Computed values

At the LAK on r²SCAN geometries level, a Ga atom (bonded to 4 O at 1.83 to 1.86 Å) in amorphous InGaZnO4 of low density (5.53 g/cm³) (defect-free, quenched sample 3) (remark: such values missed their lab check; a learned potential made the glass) shows a quadrupole coupling C_Q of ⁷¹Ga of 16.3 MHz.
According to LAK on r²SCAN geometries, a Ga atom (with a share of the trapped electrons; neighbours O at 1.83, 1.92 and 1.93 Å; nearest metal In at 2.58 Å; 2.47 Å from the defect) at interstitial H (charge -1; as a hydroxyl; nearest metals Zn at 2.4 Å, Ga at 2.5 Å, In at 2.5 Å, In at 3.0 Å and Ga at 3.2 Å) in amorphous In-Ga-Zn-O (In:Ga:Zn = 2:2:1) (remark: such values missed their lab check; a learned potential made the glass; it may ionize in a larger cell; metals trap two of the electrons, and in HSE06 such forms are almost never as stable as charge +1; the sign means little, as η is near 1) has a quadrupole coupling C_Q of ⁷¹Ga of 23.1 MHz and a field-gradient asymmetry η of 0.85.